- orthorhombic perovskite CrLaO₃, temperature: 600: Boltzmann equation in r2SCAN+U (remark: without scattering by spins) average lattice thermal conductivity at 600 K (r2SCAN+U) 3.20 W/mK, minimum over directions of the lattice thermal conductivity κ_l at 600 K from Boltzmann transport using r2SCAN with a Hubbard U correction 2.74 W/mK, ratio of κ_ph along the most conductive direction to that along the least conductive (600 K, Boltzmann equation, r²SCAN+U) 1.26